First-principles data

Cd4TeSe3 (space group P-43m, #215), H_i, defect formation energy minimized over growth conditions by r2SCAN+rVV10 with HSE06 band edges → ΔE_f(q = +1) with the Fermi energy at the VBM 0.66 eV, ΔE_f(q = -1) with the Fermi energy at the VBM 3.16 eV
silicon diselenide (space group I4/mcm, #140), P_Si by r2SCAN+rVV10 with HSE06 band edges → PL band width W(300 K) for electron capture by the +1 state 0.36 eV
Zr3Pd4 (space group R-3, #148), (10-11) facet, terminated by a half-occupied layer of Pd, with Pd and Zr beneath by r²SCAN → WF 3.8 eV
SrRuF6 (space group P-1, #2), (0 1 -1) facet, F-terminated, with F, F and SrRu beneath by r²SCAN → calculated E_gap at the surface 0.48 eV
Pr4NS3Cl3 (space group P63mc, #186), (21-30) facet, terminated by Cl (out of SCl), with SCl (out of PrNSCl), a half-occupied layer of Pr, a half-occupied layer of Pr, SCl, a half-occupied layer of Pr, PrN (out of PrNSCl), S (out of SCl) and SCl beneath by r²SCAN → specific surface energy 0.4 J m⁻²
SrCaSi (space group Pnma, #62), La_Ca, defect formation energy minimized over growth conditions by r2SCAN with HSE06 band edges (remark: further charges may be stable) → ΔE_f(q = +1) with the Fermi energy at the VBM -0.54 eV, ΔE_f(q = 0) with the Fermi energy at the VBM 0.31 eV
CsCl-type GdCu, (1 0 0) facet, terminated by a half-occupied layer of Cu, with Gd beneath by r²SCAN → magnetic moment within the atomic spheres of the uppermost Gd atoms 7.12 μ_B
baddeleyite (zirconia), v_O by r²SCAN (remark: at or just beyond a band edge in HSE06) → (−/2−) double acceptor level above the valence band 4.40 eV
Cd8Te7Se (space group F-43m, #216), v_Te^{×}, 4a site (0, 0, 0), Te-rich conditions by r2SCAN+rVV10 → change in total magnetic moment 0.0 μ_B
Sr2Bi2O2Se3 (space group C2/m, #12), Ni_Bi, defect formation energy minimized over growth conditions by r2SCAN with HSE06 band edges (remark: further charges may be stable) → ΔH_f (E_F = E_VBM + E_g/2) 0.78 eV
beta-strontium imide, P_N, defect formation energy minimized over growth conditions by r2SCAN with HSE06 band edges (remark: further charges may be stable) → ΔE_f(q = +4) with the Fermi energy at the VBM -1.46 eV, ΔE_f(q = +3) with the Fermi energy at the VBM -0.14 eV, ΔE_f(q = +2) with the Fermi energy at the VBM 0.28 eV, ΔE_f(q = 0) with the Fermi energy at the VBM 1.96 eV, ΔE_f(q = -1) with the Fermi energy at the VBM 5.10 eV, ΔE_f(q = -2) with the Fermi energy at the VBM 7.53 eV
scheelite lanthanum niobate, Eu_La by r2SCAN with HSE06 band edges (remark: further charges may be stable) → spectral width of the emission at T = 300 K (h⁺ capture, initial q = -1) 0.48 eV
β-gallium oxide, Cl_O-Si_Ga associate by HSE06 → pair binding energy (> 0 is attractive) for Fermi level at the host's own trapped hole's level -1.16 eV, pair binding energy (> 0 is attractive) for Fermi level in the middle of the gap -1.16 eV, pair binding energy (> 0 is attractive) for Fermi level at the conduction band minimum -1.16 eV, pair binding energy (> 0 is attractive) for neutral pair from neutral constituents -1.16 eV
CoCrCl6 (space group C2) by r2SCAN+U+rVV10 → E above hull 46 meV per atom, D_calc 3.15 g cm⁻³
C2H10N2O6P2Zn2 (space group P21/c, #14), v_P, chemical potentials set by the host's decomposition products by r2SCAN+rVV10 with HSE06 band edges → ΔH_f (E_F = E_VBM + E_g/2) 7.28 eV
barium zinc fluoride (space group Cmc21, #36), (1 1 0) facet, F-terminated, with Ba beneath by r²SCAN → specific surface energy 0.6 J m⁻²
SrBi2Ta2O9 (space group Aea2), Bi and Sr on each other's sites, charge: 0 by r²SCAN (remark: Another defect let the crystal relax to a form that is 5 meV per atom lower, so the crystal is unstable at 0 K) → defect formation energy E_form of a closely spaced antisite pair 0.76 eV
double perovskite Ba2YBiO6, (1 0 0) facet, Ba2O2-terminated, with YBiO4 beneath, from the bulk band edges by r²SCAN → electron affinity (EA) 1.8 eV
Cu2ZnGeSe2S2 (space group Pmn21, #31), Al_Zn, defect formation energy minimized over growth conditions by r2SCAN with HSE06 band edges (remark: further charges may be stable) → ΔH_f (E_F = E_VBM + E_g/2) 0.75 eV
W3O7(PO4) (space group P212121, #19) by r2SCAN+U → total spin magnetization with SOC 0.91 μB per formula unit
BaZr0.2Si0.8(PO4)2 (space group C2/m, #12), random substitutional alloy by r²SCAN → enthalpy of formation -2.9 eV atom⁻¹
Ba2ZrTiO6 (space group Fm-3m, #225), Zr_Ba by r2SCAN with HSE06 band edges (remark: further charges may be stable) → spectral width of the emission at T = 300 K (h⁺ capture, initial q = +1) 0.62 eV
reidite (zirconium silicate) (space group I41/a, #88), N_O by r2SCAN with HSE06 band edges → (3+/2+) triple donor level above the valence band 0.96 eV, (3+/2+) triple donor level below the conduction band 5.02 eV, (2+/+) double donor level above the valence band 1.26 eV, (2+/+) double donor level below the conduction band 4.72 eV, (+/0) donor level above the valence band 1.30 eV, (+/0) donor level below the conduction band 4.68 eV
Mg3VO4 (space group Cmmm, #65), (2 4 1) facet, Mg3VO4-terminated, with Mg3VO4 beneath by r2SCAN+U → specific surface energy 2.4 J m⁻²